DFT results

Q: What does HSEsol give for Cu$_{12}$TaNb$_3$Te$_{16}$ (I$\bar{4}$3m, No. 217)?
A: The calculated band gap is 1.56 eV.

Q: What does r²SCAN give for YAgSi (P$\bar{6}$2m, No. 189)?
A: The formation energy is -0.64 eV per atom.

Q: What does r2SCAN+rVV10 give for the (11-23) surface of ZnSiBiSb (R3m) (remark: perhaps lowered by a distortion)?
A: The surface energy is 0.47 J/m².

Task: estimate the r²SCAN result for RbAgS$_3$(130) (C2/c, No. 15).
Answer: surface energy 0.19 J/m²

Q: What does r²SCAN give for Li$_2$AgIn$_2$ (R$\bar{3}$m, No. 166)?
A: The calculated band gap is 0.00 eV.

Q: What does r²SCAN give for the (11-21) surface of C40 TaSi2 (P6422)?
A: The adsorption energy of F by r2SCAN is -2.114 eV.

Q: What does r²SCAN give for MnAu (P4/mmm, No. 123)?
A: The bulk modulus is 122 GPa.

Task: estimate the r2SCAN+U result for TlMnZrF7 (Cmcm) (remark: the magnetic order is undecided).
Answer: largest atomic moment 4.30 μB, magnetisation 0.00 T and lead of parallel spins over the best other order 0.0 meV per magnetic atom

Q: What does r²SCAN give for Pr$_2$Tb$_3$Si$_4$ (P2$_1$/c, No. 14) (remark: 4f moments left out; the magnetic order is undecided)?
A: The net magnetic moment is 0.12 μB per atom.

Q: What does r²SCAN give for K$_2$EuWO$_4$(PO$_4$) (Ibca, No. 73)?
A: The density is 4.47 g/cm³, the energy above competing phases is -11 meV/atom and the cohesive energy is 5.59 eV/atom.

Q: What does r2SCAN+U give for Ba$_2$CoTeO$_6$ (C2/m, No. 12)?
A: The shear modulus is 59 GPa and the Young's modulus is 151 GPa.

Task: estimate the r²SCAN result for neutral $\mathrm{Va_{In}}$ in YInSe$_2$ (R$\bar{3}$m, No. 166) (In-rich limit).
Answer: formation energy -0.06 eV